a-Se$_{0.65}$Ge$_{0.29}$Te$_{0.06}$
functional: r2SCAN with HSE06's shift
remark: a learned potential made the glass
refractive index at a wavelength of 1550 nm: 2.588

a-In$_{0.32}$Sn$_{0.28}$Zn$_{0.2}$Zr$_{0.2}$O$_{1.64}$
functional: r2SCAN+rVV10
remark: a learned potential made the glass
minimum thermal conductivity κ$_{min}$ at 300 K from the Cahill model: 0.95 W/(m·K)
glass-limit thermal conductivity from Cahill's formula for T ≫ Θ$_{D}$: 1.1 W/(m·K)
longitudinal sound speed c$_{L}$: 5.16 km s⁻¹
transverse sound speed c$_{T}$: 2.68 km s⁻¹

a-In$_{0.5}$Ga$_{0.23}$Sn$_{0.18}$Zn$_{0.09}$O$_{1.54}$
functional: r2SCAN+rVV10
remark: a learned potential made the glass
high-frequency relative permittivity (ε$_{∞}$): 4.28
static dielectric constant κ: 17.1

a-Nb$_{0.5}$Zr$_{0.5}$O$_{2.25}$
functional: r2SCAN+rVV10
remark: a learned potential made the glass; this method failed its lab check; its conductivities tend to be low
thermal conductivity at 300 K from Allen-Feldman theory: 0.886 W/(m·K)
thermal diffusivity κ/(ρc) at 300 K: 0.378 mm²/s